Relaxed structures from a DFT study of a neutral Sb atom on Si's site in clean Si(001)-2×1, with its top layer of Ge

They can include metastable forms and reference structures, such as a clean host or a free molecule. Learned potentials proposed many of the starting structures, and made any amorphous part.

A slab (Ge16H32SbSi207, net moment 1 μB), relaxed in r2SCAN+rVV10 with the first 64 atoms held:
256
Lattice="15.3748 0 0 0 15.3748 0 0 0 32.5" pbc="T T F"
H 1.133 1.922 6
H 2.711 1.922 6
H 4.977 1.922 6
H 6.554 1.922 6
H 8.82 1.922 6
H 10.398 1.922 6
H 12.664 1.922 6
H 14.242 1.922 6
H 1.133 5.766 6
H 2.711 5.766 6
H 4.977 5.766 6
H 6.554 5.766 6
H 8.82 5.766 6
H 10.398 5.766 6
H 12.664 5.766 6
H 14.242 5.766 6
H 1.133 9.609 6
H 2.711 9.609 6
H 4.977 9.609 6
H 6.554 9.609 6
H 8.82 9.609 6
H 10.398 9.609 6
H 12.664 9.609 6
H 14.242 9.609 6
H 1.133 13.453 6
H 2.711 13.453 6
H 4.977 13.453 6
H 6.554 13.453 6
H 8.82 13.453 6
H 10.398 13.453 6
H 12.664 13.453 6
H 14.242 13.453 6
Si 0 1.922 6.968
Si 3.844 1.922 6.968
Si 7.687 1.922 6.968
Si 11.531 1.922 6.968
Si 0 5.766 6.968
Si 3.844 5.766 6.968
Si 7.687 5.766 6.968
Si 11.531 5.766 6.968
Si 0 9.609 6.968
Si 3.844 9.609 6.968
Si 7.687 9.609 6.968
Si 11.531 9.609 6.968
Si 0 13.453 6.968
Si 3.844 13.453 6.968
Si 7.687 13.453 6.968
Si 11.531 13.453 6.968
Si 0 0 8.327
Si 3.844 0 8.327
Si 7.687 0 8.327
Si 11.531 0 8.327
Si 0 3.844 8.327
Si 3.844 3.844 8.327
Si 7.687 3.844 8.327
Si 11.531 3.844 8.327
Si 0 7.687 8.327
Si 3.844 7.687 8.327
Si 7.687 7.687 8.327
Si 11.531 7.687 8.327
Si 0 11.531 8.327
Si 3.844 11.531 8.327
Si 7.687 11.531 8.327
Si 11.531 11.531 8.327
Si 1.922 0 9.682
Si 5.766 0 9.687
Si 9.609 0 9.682
Si 13.453 0.001 9.687
Si 1.922 3.844 9.681
Si 5.765 3.844 9.687
Si 9.609 3.844 9.682
Si 13.453 3.844 9.687
Si 1.922 7.687 9.681
Si 5.766 7.687 9.687
Si 9.609 7.687 9.682
Si 13.453 7.687 9.687
Si 1.922 11.531 9.681
Si 5.765 11.531 9.687
Si 9.609 11.531 9.682
Si 13.453 11.53 9.687
Si 1.922 1.922 11.038
Si 5.766 1.922 11.047
Si 9.609 1.922 11.038
Si 13.453 1.922 11.048
Si 1.922 5.766 11.038
Si 5.766 5.766 11.048
Si 9.609 5.766 11.038
Si 13.453 5.766 11.048
Si 1.922 9.609 11.038
Si 5.766 9.609 11.048
Si 9.609 9.609 11.038
Si 13.453 9.609 11.048
Si 1.922 13.452 11.037
Si 5.766 13.453 11.047
Si 9.609 13.453 11.038
Si 13.453 13.453 11.045
Si 0.007 1.922 12.402
Si 3.838 1.922 12.401
Si 7.693 1.921 12.402
Si 11.525 1.922 12.402
Si 0.006 5.766 12.401
Si 3.838 5.766 12.402
Si 7.693 5.766 12.402
Si 11.525 5.766 12.402
Si 0.006 9.609 12.401
Si 3.838 9.61 12.401
Si 7.693 9.609 12.401
Si 11.525 9.61 12.402
Si 0.005 13.452 12.399
Si 3.838 13.453 12.401
Si 7.693 13.452 12.401
Si 11.527 13.453 12.4
Si 3.833 0 13.76
Si 7.693 -0.001 13.76
Si 11.521 -0.001 13.759
Si 0.012 3.845 13.761
Si 3.837 3.844 13.76
Si 7.701 3.843 13.76
Si 11.525 3.845 13.762
Si 0.005 7.687 13.761
Si 3.831 7.688 13.761
Si 7.694 7.688 13.761
Si 11.518 7.688 13.762
Si 0.01 11.531 13.759
Si 3.838 11.531 13.761
Si 7.699 11.53 13.761
Si 11.526 11.533 13.76
Si 0.006 15.373 13.757
Si 13.451 0 15.099
Si 1.925 3.844 15.139
Si 5.77 3.843 15.099
Si 9.613 3.844 15.14
Si 13.457 3.845 15.102
Si 1.918 7.688 15.14
Si 5.761 7.69 15.101
Si 9.605 7.688 15.141
Si 13.449 7.688 15.102
Si 1.924 11.534 15.136
Si 5.769 11.531 15.101
Si 9.614 11.534 15.137
Si 13.456 11.53 15.102
Si 1.918 15.37 15.134
Si 5.762 15.373 15.102
Si 9.607 15.371 15.136
Si 5.767 5.766 16.448
Si 13.453 13.454 16.45
Si 1.916 1.917 16.499
Si 5.768 1.922 16.451
Si 9.617 1.917 16.5
Si 13.455 1.921 16.451
Si 1.919 5.766 16.508
Si 9.611 5.766 16.51
Si 13.45 5.767 16.453
Si 1.914 9.614 16.502
Si 5.766 9.61 16.455
Si 9.614 9.614 16.503
Si 13.448 9.608 16.455
Si 1.923 13.452 16.507
Si 5.767 13.451 16.455
Si 9.607 13.453 16.508
Si 3.866 1.909 17.827
Si 7.667 1.913 17.83
Si 11.563 1.919 17.837
Si 15.348 1.921 17.84
Si 3.876 5.768 17.835
Si 7.656 5.767 17.84
Si 11.559 5.769 17.844
Si 15.344 5.766 17.841
Si 3.864 9.621 17.832
Si 7.665 9.623 17.835
Si 11.556 9.608 17.845
Si 15.342 9.612 17.84
Si 7.658 13.448 17.844
Si 3.873 13.45 17.842
Si 11.56 13.453 17.834
Si 15.348 13.451 17.836
Si 7.664 -0.001 19.199
Si 3.848 3.835 19.178
Si 7.663 3.835 19.187
Si 11.56 3.841 19.192
Si 15.309 3.844 19.2
Si 3.882 7.697 19.186
Si 7.691 7.698 19.186
Si 11.586 7.687 19.21
Si 15.336 7.689 19.198
Si 3.871 11.531 19.21
Si 7.631 11.532 19.214
Si 11.551 11.536 19.195
Si 15.306 11.534 19.199
Si 3.909 15.372 19.202
Si 11.593 15.371 19.195
Si 15.346 15.371 19.196
Si 1.896 3.84 20.474
Si 9.609 3.851 20.485
Si 1.929 7.692 20.469
Si 9.632 7.693 20.498
Si 1.893 11.53 20.468
Si 9.595 11.523 20.481
Si 1.943 15.37 20.463
Si 9.632 15.373 20.464
Si 5.747 3.71 20.57
Si 13.426 3.843 20.644
Si 5.79 7.83 20.577
Si 13.421 11.534 20.64
Si 13.474 15.367 20.642
Si 13.47 7.69 20.654
Si 5.743 11.538 20.662
Si 5.793 15.362 20.65
Si 1.915 1.915 21.806
Si 9.618 1.918 21.803
Si 1.879 5.769 21.808
Si 9.631 5.766 21.831
Si 1.909 9.609 21.812
Si 9.592 9.613 21.833
Si 1.919 13.452 21.811
Si 9.609 13.456 21.807
Si 13.441 1.914 22.026
Si 13.43 5.761 22.039
Si 13.424 9.621 22.035
Si 13.438 13.45 22.04
Si 5.772 13.455 22.049
Si 5.778 1.887 22.069
Sb 5.797 5.767 22.14
Si 5.785 9.644 22.091
Si 3.754 1.796 23.312
Si 11.454 1.787 23.305
Si 0.06 2.029 23.293
Si 7.793 2.051 23.317
Si 0.042 5.634 23.309
Si 11.463 5.918 23.338
Si 3.75 9.486 23.31
Si 11.442 9.472 23.324
Si 0.05 9.745 23.293
Si 7.801 9.677 23.342
Si 0.065 13.317 23.304
Si 7.768 13.316 23.314
Si 3.768 13.589 23.309
Si 11.442 13.574 23.315
Si 7.993 5.688 23.496
Si 3.578 5.922 23.451
Ge 10.626 3.845 24.126
Ge 0.877 7.698 24.137
Ge 2.896 11.544 24.115
Ge 10.569 11.523 24.118
Ge 0.929 15.361 24.119
Ge 8.635 15.362 24.115
Ge 2.826 3.802 24.174
Ge 8.53 7.744 24.555
Ge 3.309 0 24.925
Ge 11.01 -0.001 24.923
Ge 0.446 3.82 24.918
Ge 0.518 11.526 24.913
Ge 8.199 11.518 24.91
Ge 8.274 3.787 24.987
Ge 11.059 7.707 24.971
Ge 3.242 7.765 25.003

A slab (Ge16H32SbSi207, net moment 1 μB), relaxed in r2SCAN+rVV10 with the first 64 atoms held:
256
Lattice="15.3748 0 0 0 15.3748 0 0 0 32.5" pbc="T T F"
H 1.133 1.922 6
H 2.711 1.922 6
H 4.977 1.922 6
H 6.554 1.922 6
H 8.82 1.922 6
H 10.398 1.922 6
H 12.664 1.922 6
H 14.242 1.922 6
H 1.133 5.766 6
H 2.711 5.766 6
H 4.977 5.766 6
H 6.554 5.766 6
H 8.82 5.766 6
H 10.398 5.766 6
H 12.664 5.766 6
H 14.242 5.766 6
H 1.133 9.609 6
H 2.711 9.609 6
H 4.977 9.609 6
H 6.554 9.609 6
H 8.82 9.609 6
H 10.398 9.609 6
H 12.664 9.609 6
H 14.242 9.609 6
H 1.133 13.453 6
H 2.711 13.453 6
H 4.977 13.453 6
H 6.554 13.453 6
H 8.82 13.453 6
H 10.398 13.453 6
H 12.664 13.453 6
H 14.242 13.453 6
Si 0 1.922 6.968
Si 3.844 1.922 6.968
Si 7.687 1.922 6.968
Si 11.531 1.922 6.968
Si 0 5.766 6.968
Si 3.844 5.766 6.968
Si 7.687 5.766 6.968
Si 11.531 5.766 6.968
Si 0 9.609 6.968
Si 3.844 9.609 6.968
Si 7.687 9.609 6.968
Si 11.531 9.609 6.968
Si 0 13.453 6.968
Si 3.844 13.453 6.968
Si 7.687 13.453 6.968
Si 11.531 13.453 6.968
Si 0 0 8.327
Si 3.844 0 8.327
Si 7.687 0 8.327
Si 11.531 0 8.327
Si 0 3.844 8.327
Si 3.844 3.844 8.327
Si 7.687 3.844 8.327
Si 11.531 3.844 8.327
Si 0 7.687 8.327
Si 3.844 7.687 8.327
Si 7.687 7.687 8.327
Si 11.531 7.687 8.327
Si 0 11.531 8.327
Si 3.844 11.531 8.327
Si 7.687 11.531 8.327
Si 11.531 11.531 8.327
Si 1.922 0 9.681
Si 5.766 0 9.687
Si 9.609 0 9.682
Si 13.453 0.001 9.687
Si 1.922 3.844 9.681
Si 5.765 3.844 9.687
Si 9.609 3.844 9.682
Si 13.453 3.844 9.687
Si 1.922 7.688 9.681
Si 5.766 7.687 9.687
Si 9.609 7.688 9.682
Si 13.453 7.687 9.687
Si 1.922 11.531 9.681
Si 5.765 11.531 9.687
Si 9.609 11.531 9.682
Si 13.453 11.53 9.687
Si 1.922 1.922 11.037
Si 5.766 1.922 11.048
Si 9.609 1.922 11.038
Si 13.453 1.922 11.048
Si 1.922 5.766 11.037
Si 5.765 5.766 11.048
Si 9.609 5.766 11.038
Si 13.453 5.766 11.048
Si 1.922 9.609 11.037
Si 5.766 9.609 11.048
Si 9.609 9.609 11.038
Si 13.453 9.609 11.048
Si 1.922 13.453 11.037
Si 5.766 13.453 11.047
Si 9.609 13.453 11.038
Si 13.453 13.453 11.045
Si 0.007 1.922 12.402
Si 3.838 1.922 12.401
Si 7.693 1.921 12.402
Si 11.525 1.922 12.403
Si 0.006 5.766 12.401
Si 3.837 5.766 12.402
Si 7.693 5.766 12.402
Si 11.525 5.766 12.402
Si 0.006 9.609 12.401
Si 3.838 9.61 12.401
Si 7.693 9.609 12.402
Si 11.525 9.61 12.402
Si 0.005 13.453 12.399
Si 3.838 13.453 12.401
Si 7.693 13.453 12.401
Si 11.527 13.453 12.399
Si 3.832 0 13.76
Si 7.693 -0.001 13.761
Si 11.521 -0.001 13.76
Si 0.012 3.844 13.76
Si 3.837 3.844 13.76
Si 7.701 3.843 13.76
Si 11.525 3.845 13.762
Si 0.006 7.687 13.761
Si 3.831 7.688 13.761
Si 7.694 7.687 13.761
Si 11.518 7.687 13.761
Si 0.011 11.532 13.758
Si 3.838 11.531 13.761
Si 7.699 11.531 13.761
Si 11.526 11.533 13.76
Si 0.005 15.373 13.759
Si 13.451 0 15.101
Si 1.925 3.844 15.14
Si 5.769 3.843 15.098
Si 9.613 3.844 15.14
Si 13.458 3.844 15.101
Si 1.918 7.688 15.14
Si 5.761 7.69 15.101
Si 9.605 7.688 15.14
Si 13.449 7.688 15.101
Si 1.924 11.534 15.136
Si 5.769 11.531 15.101
Si 9.614 11.534 15.136
Si 13.457 11.532 15.101
Si 1.917 15.371 15.135
Si 5.761 15.372 15.101
Si 9.607 15.371 15.136
Si 5.767 1.922 16.45
Si 5.768 5.765 16.449
Si 1.916 1.917 16.5
Si 9.617 1.917 16.501
Si 13.453 1.922 16.453
Si 1.92 5.766 16.508
Si 9.61 5.766 16.509
Si 13.452 5.766 16.451
Si 1.916 9.614 16.502
Si 5.767 9.61 16.455
Si 9.613 9.614 16.502
Si 13.449 9.61 16.452
Si 1.924 13.452 16.508
Si 5.766 13.451 16.455
Si 9.608 13.452 16.509
Si 13.453 13.454 16.452
Si 3.867 1.91 17.828
Si 7.667 1.912 17.829
Si 11.562 1.92 17.84
Si 15.346 1.92 17.84
Si 3.876 5.768 17.836
Si 7.656 5.767 17.84
Si 11.561 5.767 17.84
Si 15.345 5.766 17.84
Si 3.865 9.621 17.832
Si 7.666 9.621 17.835
Si 11.558 9.611 17.841
Si 15.343 9.613 17.838
Si 3.873 13.449 17.844
Si 7.657 13.448 17.843
Si 11.559 13.453 17.837
Si 15.347 13.453 17.837
Si 3.851 3.835 19.18
Si 7.659 3.833 19.185
Si 11.554 3.844 19.196
Si 15.31 3.843 19.2
Si 3.889 7.697 19.186
Si 7.692 7.696 19.189
Si 11.588 7.688 19.198
Si 15.343 7.69 19.197
Si 3.875 11.53 19.211
Si 7.628 11.531 19.212
Si 11.547 11.535 19.198
Si 15.308 11.534 19.198
Si 3.908 15.373 19.202
Si 7.662 15.372 19.197
Si 11.591 15.373 19.198
Si 15.344 15.372 19.199
Si 1.898 3.839 20.472
Si 9.601 3.853 20.489
Si 1.935 7.695 20.469
Si 9.643 7.692 20.49
Si 1.896 11.531 20.466
Si 9.588 11.521 20.483
Si 1.943 15.372 20.464
Si 9.628 15.373 20.465
Si 5.748 3.714 20.574
Si 13.426 3.84 20.643
Si 13.469 7.692 20.643
Si 5.792 7.827 20.585
Si 13.421 11.54 20.637
Si 5.792 15.361 20.65
Si 13.472 15.368 20.646
Si 5.745 11.53 20.666
Si 1.915 1.917 21.81
Si 9.612 1.917 21.805
Si 1.891 5.769 21.803
Si 9.606 5.771 21.831
Si 1.92 9.612 21.814
Si 9.56 9.607 21.828
Si 1.918 13.452 21.808
Si 9.602 13.456 21.809
Si 13.439 1.916 22.032
Si 13.456 5.767 22.029
Si 13.449 9.619 22.024
Si 5.772 13.452 22.046
Si 13.435 13.45 22.046
Si 5.78 1.885 22.067
Si 5.813 9.642 22.103
Sb 5.829 5.765 22.152
Si 3.758 1.787 23.314
Si 11.448 1.778 23.304
Si 0.059 2.036 23.299
Si 7.789 2.059 23.322
Si 0.059 5.64 23.31
Si 11.477 5.82 23.309
Si 3.768 9.48 23.309
Si 11.449 9.567 23.283
Si 0.062 9.753 23.301
Si 0.066 13.321 23.302
Si 7.763 13.312 23.32
Si 3.768 13.58 23.303
Si 11.436 13.581 23.316
Si 3.597 5.91 23.438
Si 7.814 9.567 23.38
Si 8.018 5.808 23.542
Ge 0.896 7.705 24.133
Ge 2.905 11.532 24.115
Ge 10.523 11.56 24.148
Ge 0.93 15.367 24.118
Ge 8.625 15.364 24.117
Ge 2.838 3.796 24.173
Ge 10.585 3.803 24.162
Ge 10.642 7.701 24.537
Ge 0.455 3.826 24.922
Ge 0.525 11.536 24.917
Ge 8.154 11.482 24.893
Ge 3.31 15.365 24.922
Ge 11.004 15.373 24.924
Ge 8.233 3.83 24.971
Ge 8.132 7.747 25.009
Ge 3.26 7.752 24.993

A slab (Ge16H32SbSi207, net moment 1 μB), relaxed in r2SCAN+rVV10 with the first 64 atoms held:
256
Lattice="15.3748 0 0 0 15.3748 0 0 0 32.5" pbc="T T F"
H 1.133 1.922 6
H 2.711 1.922 6
H 4.977 1.922 6
H 6.554 1.922 6
H 8.82 1.922 6
H 10.398 1.922 6
H 12.664 1.922 6
H 14.242 1.922 6
H 1.133 5.766 6
H 2.711 5.766 6
H 4.977 5.766 6
H 6.554 5.766 6
H 8.82 5.766 6
H 10.398 5.766 6
H 12.664 5.766 6
H 14.242 5.766 6
H 1.133 9.609 6
H 2.711 9.609 6
H 4.977 9.609 6
H 6.554 9.609 6
H 8.82 9.609 6
H 10.398 9.609 6
H 12.664 9.609 6
H 14.242 9.609 6
H 1.133 13.453 6
H 2.711 13.453 6
H 4.977 13.453 6
H 6.554 13.453 6
H 8.82 13.453 6
H 10.398 13.453 6
H 12.664 13.453 6
H 14.242 13.453 6
Si 0 1.922 6.968
Si 3.844 1.922 6.968
Si 7.687 1.922 6.968
Si 11.531 1.922 6.968
Si 0 5.766 6.968
Si 3.844 5.766 6.968
Si 7.687 5.766 6.968
Si 11.531 5.766 6.968
Si 0 9.609 6.968
Si 3.844 9.609 6.968
Si 7.687 9.609 6.968
Si 11.531 9.609 6.968
Si 0 13.453 6.968
Si 3.844 13.453 6.968
Si 7.687 13.453 6.968
Si 11.531 13.453 6.968
Si 0 0 8.327
Si 3.844 0 8.327
Si 7.687 0 8.327
Si 11.531 0 8.327
Si 0 3.844 8.327
Si 3.844 3.844 8.327
Si 7.687 3.844 8.327
Si 11.531 3.844 8.327
Si 0 7.687 8.327
Si 3.844 7.687 8.327
Si 7.687 7.687 8.327
Si 11.531 7.687 8.327
Si 0 11.531 8.327
Si 3.844 11.531 8.327
Si 7.687 11.531 8.327
Si 11.531 11.531 8.327
Si 1.922 0 9.682
Si 5.766 0 9.687
Si 9.609 0 9.682
Si 13.453 0 9.685
Si 1.922 3.843 9.682
Si 5.765 3.843 9.687
Si 9.609 3.843 9.682
Si 13.453 3.843 9.687
Si 1.922 7.687 9.682
Si 5.766 7.687 9.687
Si 9.609 7.687 9.682
Si 13.453 7.687 9.687
Si 1.922 11.532 9.682
Si 5.765 11.532 9.687
Si 9.609 11.532 9.682
Si 13.453 11.532 9.687
Si 1.922 1.922 11.038
Si 5.766 1.921 11.048
Si 9.609 1.921 11.039
Si 13.453 1.92 11.046
Si 1.921 5.765 11.037
Si 5.766 5.765 11.048
Si 9.61 5.765 11.038
Si 13.453 5.766 11.047
Si 1.921 9.609 11.037
Si 5.766 9.609 11.048
Si 9.61 9.61 11.038
Si 13.453 9.609 11.047
Si 1.922 13.453 11.038
Si 5.766 13.453 11.048
Si 9.609 13.453 11.039
Si 13.453 13.455 11.046
Si 0.005 1.919 12.4
Si 3.838 1.921 12.402
Si 7.693 1.92 12.402
Si 11.527 1.919 12.4
Si 0.006 5.765 12.401
Si 3.837 5.765 12.401
Si 7.693 5.764 12.401
Si 11.525 5.765 12.402
Si 0.005 9.609 12.401
Si 3.837 9.611 12.401
Si 7.693 9.61 12.401
Si 11.526 9.61 12.402
Si 0.005 13.455 12.4
Si 3.838 13.454 12.402
Si 7.693 13.454 12.403
Si 11.526 13.456 12.4
Si 0.008 0 13.762
Si 3.832 0 13.764
Si 7.693 0 13.765
Si 11.518 0 13.764
Si 0.007 3.841 13.757
Si 3.837 3.843 13.76
Si 7.701 3.842 13.76
Si 11.529 3.841 13.757
Si 0.004 7.687 13.761
Si 3.829 7.688 13.759
Si 7.696 7.687 13.76
Si 11.52 7.688 13.761
Si 0.007 11.534 13.757
Si 3.837 11.532 13.76
Si 7.701 11.532 13.76
Si 11.529 11.535 13.757
Si 1.92 0 15.143
Si 5.762 0 15.106
Si 9.604 0 15.145
Si 13.451 0 15.101
Si 1.92 3.835 15.132
Si 5.769 3.84 15.1
Si 9.618 3.835 15.133
Si 13.457 3.843 15.103
Si 1.917 7.687 15.139
Si 5.761 7.688 15.097
Si 9.606 7.687 15.14
Si 13.449 7.687 15.103
Si 1.92 11.54 15.132
Si 5.769 11.535 15.1
Si 9.618 11.54 15.133
Si 13.456 11.532 15.103
Si 5.767 5.766 16.446
Si 5.767 9.609 16.447
Si 1.922 1.921 16.511
Si 5.767 1.923 16.458
Si 9.61 1.922 16.513
Si 13.454 1.92 16.453
Si 1.905 5.756 16.495
Si 9.624 5.756 16.496
Si 13.449 5.766 16.455
Si 1.906 9.619 16.495
Si 9.624 9.619 16.496
Si 13.449 9.609 16.455
Si 1.922 13.453 16.511
Si 5.767 13.452 16.458
Si 9.61 13.453 16.513
Si 13.454 13.455 16.453
Si 3.873 1.92 17.845
Si 7.658 1.924 17.847
Si 11.562 1.92 17.84
Si 15.347 1.921 17.842
Si 3.861 5.731 17.815
Si 7.67 5.731 17.82
Si 11.56 5.766 17.849
Si 15.341 5.762 17.844
Si 3.86 9.643 17.816
Si 7.67 9.644 17.819
Si 11.56 9.608 17.849
Si 15.341 9.612 17.844
Si 3.874 13.454 17.845
Si 7.658 13.452 17.847
Si 11.562 13.454 17.841
Si 15.346 13.453 17.842
Si 3.766 7.687 19.102
Si 7.814 7.688 19.1
Si 3.91 0 19.208
Si 7.663 0.001 19.204
Si 11.593 0 19.2
Si 15.347 0 19.201
Si 3.867 3.838 19.215
Si 7.638 3.838 19.223
Si 11.557 3.839 19.2
Si 15.304 3.841 19.204
Si 11.6 7.687 19.214
Si 15.322 7.687 19.2
Si 3.868 11.537 19.216
Si 7.638 11.537 19.222
Si 11.558 11.535 19.2
Si 15.304 11.533 19.204
Si 1.943 0 20.469
Si 9.631 0.001 20.469
Si 1.892 3.841 20.472
Si 9.603 3.85 20.486
Si 1.898 7.687 20.487
Si 9.663 7.688 20.518
Si 1.892 11.535 20.473
Si 9.603 11.526 20.486
Si 13.475 0 20.647
Si 5.792 0.001 20.656
Si 5.744 3.81 20.662
Si 13.424 3.845 20.652
Sb 5.796 7.688 20.698
Si 13.471 7.688 20.664
Si 13.424 11.529 20.652
Si 5.744 11.565 20.662
Si 1.918 1.92 21.814
Si 9.613 1.919 21.812
Si 1.918 5.759 21.819
Si 9.583 5.755 21.842
Si 1.918 9.617 21.817
Si 9.584 9.622 21.842
Si 1.918 13.456 21.815
Si 9.613 13.458 21.809
Si 13.44 1.919 22.039
Si 13.429 5.761 22.05
Si 13.428 9.614 22.05
Si 13.441 13.455 22.038
Si 5.773 1.903 22.064
Si 5.774 13.473 22.063
Si 5.781 5.595 22.216
Si 5.781 9.781 22.216
Si 3.76 1.792 23.318
Si 11.45 1.792 23.316
Si 0.064 2.043 23.303
Si 7.779 2.054 23.323
Si 0.061 5.636 23.309
Si 11.434 5.907 23.33
Si 11.435 9.463 23.332
Si 0.062 9.734 23.307
Si 0.063 13.327 23.304
Si 7.78 13.323 23.322
Si 3.761 13.585 23.319
Si 11.449 13.578 23.313
Si 7.821 5.671 23.391
Si 3.73 5.876 23.357
Si 3.73 9.499 23.356
Si 7.821 9.706 23.392
Ge 8.64 0.001 24.118
Ge 10.592 3.844 24.124
Ge 0.915 7.685 24.137
Ge 10.591 11.526 24.123
Ge 2.865 11.556 24.149
Ge 0.929 15.373 24.122
Ge 2.864 3.82 24.151
Ge 8.463 7.688 24.492
Ge 3.306 0.001 24.928
Ge 0.484 3.835 24.921
Ge 8.236 3.828 24.945
Ge 0.485 11.535 24.921
Ge 8.235 11.549 24.945
Ge 11.014 15.372 24.926
Ge 3.297 7.688 24.957
Ge 10.98 7.685 24.956
